Simulation summary

Calculations on a polar Pca2_1 ZrO₂(001) slab between the Ta faces of two TaN(111) electrodes shorted together (8 cation planes thick, rock-salt TaN strained to fit the film, abrupt single-domain model, polarization counted from cubic fluorite) with RPBE on r2SCAN+rVV10 geometries (remark: not checked against measurements; an electrode reconstructed) yield an out-of-plane internal field E_int in the film (positive if parallel to the polarization) of 3.0 MV/cm.
Calculations on P-substituted 4H-SiC (P63mc, dopant concentration 3.8×10²⁰ cm⁻³, 0.781% of C positions) (periodic array of neutral dopants, site beside 4 Si (quasi-cubic), at the undoped r2SCAN lattice, site symmetry 3m, no spin-orbit coupling) with LAK on r2SCAN geometries (remark: not checked against measurements; another form is close in energy, and other methods may prefer it) yield a ΔEC on doping, lowest sublevel of the split edge of -0.134 eV, a CB-edge spectral weight in the lowest split level of 22 %, a doping-induced shift of the second-lowest level of the split conduction band edge of -0.026 eV, an unfolded spectral weight of the second-lowest component of the split conduction band minimum of 66 %, a doping-induced shift of the third-lowest sublevel of the split conduction band edge of 0.063 eV and a spectral weight of the third-lowest level into which the conduction band edge splits of 10 %.
With HSE06 on r2SCAN geometries, we obtain for an O atom (bonded to 1 In, 1 Ga and 1 Zn; 2.84 Å from the defect) at an O vacancy holding one H (charge +1; as H on metal; the missing O was bonded to 1 In, 1 Ga and 1 Zn; nearest metals Ga at 1.5 Å, Zn at 2.4 Å, In at 3.3 Å, Zn at 3.4 Å and Zn at 3.4 Å) in a-InGaZnO₄ at a low density of 5.24 g/cm³ (remark: such values missed their lab check; a learned potential made the glass) a C_Q (e²qQ/h) of ¹⁷O of 5.74 MHz.
Calculations on wurtzite AlN with 16.7% Zn and 16.7% Hf on the cation sublattice ((0001) film at 0% biaxial strain, one quasi-random Al32Zn8Hf8N48 cell) with PBEsol (remark: not checked against measurements) yield a basal-plane static dielectric constant at fixed strain of 10.09 and a c-axis static dielectric constant, strain-clamped of 13.92.
With r2SCAN, we obtain for a Ga atom (neighbours O at 1.82, 1.84, 1.84 and 1.86 Å; nearest metal Zn at 2.99 Å; 4.45 Å from the defect) at an O vacancy (charge +1; the missing O was bonded to 2 Ga and 2 Zn; nearest metals Zn at 1.4 Å, Ga at 1.8 Å, Zn at 2.3 Å, Ga at 2.3 Å and Ga at 3.4 Å) in a-In–Ga–Zn–O with cation ratio In:Ga:Zn = 1:3:2 (remark: a learned potential made the glass; this form is never the stable one in HSE06) a s-projected atomic spin population (PAW sphere) of 0.003 electrons, an atomic p spin population (PAW sphere) of 0.002 electrons and a d component of the site-projected spin magnetisation (PAW sphere) of 0.001 electrons.
With r2SCAN-D4//ωB97X-D3(BJ), we obtain for H atom elimination from HfHCl₂ upon gas-phase electron capture to leave the HfCl₂⁻ anion (remark: not checked against measurements) a minimum energy thermochemically required for the reaction at 0 K of 1.91 eV.
With r2SCAN, we obtain for a Zn atom (bonded to 4 O; 3.73 Å from the defect) at an O vacancy holding two H (charge 0; as two H on metals; the missing O was bonded to 3 In; nearest metals In at 2.0 Å, In at 2.3 Å, In at 2.8 Å, Zn at 3.5 Å and Zn at 3.6 Å) in amorphous In-Zn-O with In:Zn = 1:5 (remark: not checked against measurements; a learned potential made the glass; with the core hole its sign may differ) an initial-state Zn 1s core-level binding energy shift relative to the Zn average in the defect-free film of 0.34 eV and an initial-state Zn 1s core-level shift (CLS) from the same atom's binding energy in the pristine structure of 0.13 eV.
With r2SCAN+rVV10, we obtain for an N atom (in C4H12NSi; bonded to 2 C and Si; accepting an H bond from O) of the adsorbed product of the step O-H* + SiMe2(NMe2)2 → O-SiMe2(NMe2)* + HNMe2 on hydroxylated α-cristobalite SiO₂(101) (single silanols, 4.9 OH/nm²) (coverage 0.61 per nm²) (remark: the product may have lower forms) a length of the N–C bond of 1.47 angstrom, a length of the N–Si bond of 1.76 angstrom, a H···A contact length of the accepted hydrogen bond (D = O) of 1.59 angstrom and a z − z(top heavy atom of the adsorbate-free surface) of 1.7 angstrom.
Calculations on the splitting of surface-bound BOC(CH₃)(CHC(CH₃)(O)) into surface-bound acac and one B adatom on the (110) face of Mo (acac: acetylacetonate) with optB88-vdW//rev-vdW-DF2 (remark: the same calculation in rev-vdW-DF2 missed its lab check) yield a forward activation barrier from the adsorbed reactant of 1.05 eV.
Calculations on a freestanding (101)-oriented HfO₂ thin film 8 cation layers thick, cut from the ferroelectric orthorhombic Pca2_1 phase (polar axis c, with 3 H2O taken up on each face per 36 Å² cell) with r2SCAN+rVV10 (remark: not checked against measurements; includes the effect of the field from its faces' net charge; it may have no barrier to the lower form; only metastable) yield a surface excess stress per side of the slab, parallel to the 5.01 Å cell axis (negative if compressive) of -1.49 N/m, a half the slab's total excess 2D stress perpendicular to the 5.01 Å lattice vector (tensile positive) of -0.77 N/m and an excess shear stress per face along the 5.01 Å cell edge (absolute value) of 0.41 N/m.
Calculations on the reaction Al(C2H5)3Cl* → Al(C2H5)3* + Cl* on Al/Ni-terminated NiAl(110) with rev-vdW-DF2 (remark: this method missed its lab check; only an estimate, as no saddle converged) yield a forward activation barrier from the adsorbed reactant of 0.43 eV.
With one-shot HSE06 on r2SCAN+rVV10 orbitals and geometries, we obtain for an unsupported 6-cation-layer Hf₀.₅Zr₀.₅O₂ (001) slab cleaved from the tetragonal P42/nmc phase (indexed on a 3.6 × 3.6 × 5.2 Å cell, Hf and Zr in alternate planes, with 1 NH3 taken up on each face per 26 Å² cell) (remark: not checked against measurements; the film left that phase as it relaxed, and what it became depends on the search; sensitive to the arrangement of H; the k-mesh can miss a band edge) an E_vac − E_VBM averaged over both surfaces of 6.09 eV, an electron affinity E_vac − EC (avg. of both sides) of 0.33 eV and a calculated energy gap (counting any surface states) of 5.76 eV.
Calculations on the dissociative (e,2e) reaction of gas-phase SiF₂(NiPr₂) leading to neutral SiF₂ and structurally rearranged NiPr₂⁺ with ωB97M-V//ωB97X-D3(BJ) (remark: not checked against measurements) yield a minimum energy thermochemically required for the reaction at 0 K of 6.91 eV.
With B2GP-PLYP-D3(BJ)//ωB97X-D3(BJ), we obtain for the gas-phase dissociative ionization e⁻ + HCOOMe → OCH3 + HCO⁺ + 2 e⁻ (parent molecule: methyl formate) (remark: this method's mean absolute error is over its lab check's limit) a minimum energy thermochemically required for the reaction at 0 K of 12.37 eV.
Calculations on Au (fcc) sigma-7 (321)[1̄11] symmetric tilt grain boundary with Tl solute (one solute atom per 0.95 nm²) with PBEsol (remark: only its sign in r2SCAN was checked against measurements) yield a change in ideal work of separation per segregant atom, Rice-Wang thermodynamic model, segregant at its most favourable site on either fracture surface (negative if embrittling) of -0.95 eV.
Calculations on the reaction HfCl4 → HfCl3* + Cl* on clean a-Al₂O₃ surface (1.11 nm² cell) with optB88-vdW//r2SCAN+rVV10 (remark: not checked against measurements; one patch of a glass that a learned potential made) yield a ΔE_rxn (separated reactants → adsorbed products) of -3.05 eV.
Calculations on the reaction HCl* → Cl* + H* on Si-terminated tetragonal MoSi2(112) precovered with 3.2 Cl per nm² (1.24 nm² cell) with rev-vdW-DF2 (remark: not checked against measurements) yield a ΔrE for separately adsorbed species of -1.14 eV.
Calculations on chlorine interstitial migration in gallium mononitride (path: the lowest for long-range travel, charge +1) with HSE06 (remark: a rival form or path lies close; not checked against measurements) yield a ΔP_min, lowest principal value of the transition-state elastic dipole tensor less the orientational average of the ground-state one (P > 0 for expansion) of -10.0 eV, a ΔP2 (ΔP1 ≤ ΔP2 ≤ ΔP3), principal values of the saddle-point elastic dipole minus the orientation-averaged ground-state dipole, positive = expansive of 1.0 eV and a largest principal value of the saddle-point elastic dipole tensor relative to the orientationally averaged ground-state dipole tensor (positive for lattice expansion) of 14.3 eV.
Calculations on a titanium-on-aluminum antisite in TiAl₂ (space group Cmmm, orthorhombic) (site of multiplicity 4 and symmetry m2m, with the a axis shorter than b) with r2SCAN yield a relaxation volume in a 96-site supercell of 3.8 Å3 and a Bader charge of the Ti antisite atom of 0.64 e.
With detailed balance with unit sticking on optB88-vdW//rev-vdW-DF2, we obtain for cyclo[CH(CH2CH3)CH2CH2CH2CH2] adsorbed on Ru(10-11) (remark: the same calculation in rev-vdW-DF2 missed its lab check on binding energies) a log10 k_des(200 °C) in s⁻¹ of 5.7, a log10 k_des(300 °C) in s⁻¹ of 7.6 and a log10 k_des(400 °C) in s⁻¹ of 8.9.
Calculations on the aqueous oxidation of the Si-Si bond of Si(OH)3-SiH3 (a cluster model of silicon) by HOCl (3 further explicit waters, etchant at 1 mol/L, one-step oxidation) with r2SCAN-D4/SMD//B3LYP-D4 (remark: this method missed its lab check; the change with temperature is unreliable) yield a log10 of the Eyring rate constant per bond (s⁻¹) at 80 °C and 1 M etchant of 2.6.
Calculations on hydrogen transfer from adsorbed Ta(NH)Br₂ to the N-terminated ε-TaN(101̄1) surface to form adsorbed TaNBr₂ with rev-vdW-DF2 (remark: this method puts whole depositions too far uphill) yield a ΔrE for separately adsorbed species of -0.69 eV.
Calculations on a 6-layer MoSe₂ slab with the stacking sequence AbA BcB CaC AbA BcB CaC (sites lettered from the bottom, anions in capitals) with rev-vdW-DF2 with spin-orbit coupling (remark: not checked against measurements) yield a VBM weight on layer 6 from the bottom of 20 %, an EC − E_vac,top at 0.56 of the Γ→K path of -4.502 eV, a layer-resolved CBM weight (layer 1, numbered bottom to top) of 26 %, a layer-resolved CBM weight (layer 2, numbered bottom to top) of 39 %, a layer-resolved CBM weight (layer 3, numbered bottom to top) of 24 % and a layer-resolved CBM weight (layer 4, numbered bottom to top) of 9 %.
With r2SCAN with HSE06 band edges, we obtain for a substitutional lanthanum impurity at the germanium site in ordered Ge₀.₂₅Si₀.₇₅ (space group P4̄m2, tetragonal) (an ordered alloy) (remark: this method missed its lab check) a highest stable defect charge state of 1 e and a lowest stable charge state of -1 e.
Calculations on SiI₂OH* → SiI₂* + OH* on Si-terminated tetragonal WSi₂(112) with r2SCAN+rVV10//rev-vdW-DF2 (remark: not checked against measurements; a pose with a barely broken bond is lower) yield a ΔrE for separately adsorbed species of -0.30 eV.
With HSE06, we obtain for N on Si's site in β-Si3N4 (space group P63/m) (charge +2, spin 1/2, about Cs symmetry, nucleus: N with 2 Si at 1.72 Å, with the most spin) a ¹⁴N HFC principal value Aii (lowest in magnitude) of -13.2 MHz, a ¹⁴N principal hyperfine coupling constant (middle by magnitude) of -13.7 MHz, a ¹⁴N hyperfine A-tensor eigenvalue with the largest absolute value of 99.0 MHz and a core-polarization correction to the ¹⁴N Fermi-contact hyperfine coupling of -37.0 MHz.
Calculations on a Ga atom (bonded to 4 O; 2.91 Å from the defect) at interstitial H (charge -1; as a hydroxyl; nearest metals Ga at 2.4 Å, Zn at 2.6 Å, Zn at 2.6 Å, In at 2.8 Å and Ga at 2.9 Å) in a-In–Ga–Zn–O with cation ratio In:Ga:Zn = 2:2:1 with HSE06 on r2SCAN geometries (remark: such values missed their lab check; a learned potential made the glass; it may ionize in a larger cell; metals trap two of the electrons, and in HSE06 such forms are almost never as stable as charge +1) yield a ⁷¹Ga quadrupolar coupling constant C_Q of 3.3 MHz.
With r2SCAN, we obtain for an isolated 1.86 nm thick (111) slab of copper (space group Fm3̄m, cubic) (9 atomic layers, with 9 F atoms/nm² adsorbed in an ordered layer on the top face, 300 K, current along [1-21]) (remark: not checked against measurements) a ballistic-limit G/W (chemical potential shift Δμ = -0.2 eV) of 23.8 G₀/nm, a ballistic-limit G/W (chemical potential shift Δμ = -0.1 eV) of 24.1 G₀/nm, a ballistic-limit G/W (chemical potential shift Δμ = +0.1 eV) of 22.6 G₀/nm and a ballistic-limit G/W (chemical potential shift Δμ = +0.2 eV) of 22.3 G₀/nm.
Calculations on Al–vacancy pair on the Au sublattice in AlAu (space group P2₁/m, monoclinic) (cell with β = 92°) with RPBE + transition-state theory with r2SCAN vibrations (remark: the same calculation in r2SCAN missed its lab check on diffusion in compounds; a lower path may exist; the path runs obliquely to this direction) yield a log10 of the defect's own diffusion coefficient in cm²/s at 300 °C across (100) of -11.3.
With ωB97X-D3(BJ), we obtain for gaseous Al(vinyl) (name: vinylaluminium) a vibrational zero-point energy of 1.113 eV, a lowest harmonic wavenumber ν̃_min of 181 1/cm and a highest ν_harm of 3169 1/cm.
Calculations on the cleavage of the Si–Ge bond by HCl in water for the SiH₂(GeH₃)-GeH₃ cluster model of SiGe (3 further explicit waters, etchant at 1 mol/L, its parts already together, direct path with no adduct) with ωB97M-V/SMD//B3LYP-D4 (remark: this method missed its lab check; the change with temperature is unreliable; rough, as its top isn't a saddle; ωB97M-V's barriers for Ge and SiGe are far above those from measured etch rates) yield a Gibbs energy of activation at 80 °C taken as the largest increase from the reactants or any preceding minimum of 118.1 kJ/mol and a log₁₀(k_TST/s⁻¹) per bond (80 °C, [preassociated etchant] = 1 M) of -4.6.
Calculations on the gas-phase ion-pair formation e⁻ + CoCp(CO)(NH3) → CoCp(CO)⁻ + NH3⁺ + e⁻ with ωB97M-V//ωB97X-D3(BJ) (remark: not checked against measurements; a ground state's spin is unsure; spin-contaminated) yield a minimum energy thermochemically required for the reaction at 0 K of 9.83 eV.